Calculated properties

We ran MACE-MPA-0 (machine-learned potential) on RuNbO4 (space group Cmmm) (+1.2% uniaxial strain along [010]) and found that its energy relative to the unstrained cell is 1.200 meV/atom and its uniaxial stress, positive in tension is 2.756 GPa.